We ran r²SCAN+rVV10 on the reaction Al-O + HCl → Al-Cl + H-O of one molecule with one Al-O bond in non-crystalline HfAl2O5 (product of attack on a representative 1.68 Å Al–O bond, attacked Al initially coordinated by 4 O, leaving O by 2 Al at 139° to that bond) (remark: a learned potential made the glass; other bonds change too; the molecule falls apart with no barrier; the attacked bond doesn't fully break) and found that its distance from the attacked Al to the leaving O is 1.78 Å, its distance from the attacked Al to the molecule's Cl is 2.45 Å, its distance from the molecule's Cl to the transferred H is 3.34 Å and its distance from the leaving O to the transferred H is 1.01 Å.
When the reaction Al-O + H2 → Al-H + H-O of one molecule with one Al-O bond in non-crystalline Al2SiO5 (at one 1.7 Å bond picked for a low transition state and for a low product, with the attacked Al bonded to 4 O, and the leaving O to 2 Al at an angle of 126° to the bond, in the product) is calculated with r²SCAN+rVV10 (remark: a learned potential made the glass; the attacked bond doesn't fully break), the distance from the attacked Al to the leaving O is 1.87 Å, the distance from the attacked Al to the molecule's attacking H is 1.80 Å, the distance from the molecule's attacking H to the transferred H is 2.15 Å and the distance from the leaving O to the transferred H is 0.98 Å.